cubic Na4HI3 (Pm-3m) | DFT (PBE) (remark: doubtful: the cell and its end members may not have kept one structure) | ΔE_mix vs. Fm-3m NaI and Fm-3m NaH: 111.8 meV per atom